Computed values

Formula; Space group; System; Method; Result
orthorhombic zirconium palladium arsenide (ZrPdAs); Pmmn; (102)-oriented surface; DFT-r2SCAN; "meta-GGA (r2SCAN) adsorption energy for *C 2.222 eV; *CH3 adsorption energy ΔE from r2SCAN 0.01 eV; difference in adsorption energy (C minus CH3) at the r2SCAN level 2.22 eV"
rhombohedral cobalt gallium germanide (Co4Ga3Ge); R-3m; (2-1-10)-oriented surface, slab: large; DFT-r2SCAN; meta-GGA (r2SCAN) adsorption energy for *C 3.114 eV
PrPd5Al2; I4/mmm; (001) surface; DFT-r2SCAN; "meta-GGA (r2SCAN) adsorption energy for *C 3.014 eV; *CH3 adsorption energy ΔE from r2SCAN 0.04 eV; difference in adsorption energy (C minus CH3) at the r2SCAN level 2.98 eV"
pyrite cobalt disulfide (100) surface; -; slab: large; DFT-r2SCAN; "meta-GGA (r2SCAN) adsorption energy for *C 3.438 eV; *CH3 adsorption energy ΔE from r2SCAN 0.97 eV; difference in adsorption energy (C minus CH3) at the r2SCAN level 2.47 eV"
orthorhombic platinum hafnium silicide (Pt2HfSi); Pnma; (110)-oriented surface, slab: large; DFT-r2SCAN; "meta-GGA (r2SCAN) adsorption energy for *C 2.73 eV; meta-GGA (r2SCAN) adsorption energy for *O -1.15 eV; r²SCAN adsorption energy difference ΔE_C* − ΔE_O* 3.877 eV"
cubic lithium rhodium antimonide (LiRh2Sb); Fm-3m; (110)-oriented surface; DFT-r2SCAN; "meta-GGA (r2SCAN) adsorption energy for *C 1.818 eV; *CH3 adsorption energy ΔE from r2SCAN 0.47 eV; difference in adsorption energy (C minus CH3) at the r2SCAN level 1.35 eV"